Calculated properties

Crystal, Case, Method, Remark, Shortest Pd-Pd distance within the cluster [Å], Shortest distance to a surface Ti atom [Å], Net Bader charge on the cluster [e], Net Hirshfeld spin moment on the cluster [μB], Adhesion energy against the free cluster frozen in this shape (positive if bound) [eV]
"a 5-atom Pd cluster on bare TiN(111), ending in Ti", lowest heaped or upright form, DFT (PBEsol), includes a change of the slab's own moment; the slab's magnetism may be an artefact, 2.62, 2.48, -3.29, 0.0, 15.33